Calculations on a surface Ge atom (bonded to 3 Ge, and to N of the adsorbate; 0.6 Å below the adsorbate-free surface's top heavy atom) beside intact adsorbed pyridine on clean Ge(100)-p(2×2) with buckled dimers (coverage 0.78 per nm²) with r2SCAN on r2SCAN+rVV10 geometries yield a ground-state Bader charge of Ge of 0.29 e and a q_Bader(Ge) with the core hole (hole charge included) of 0.11 e.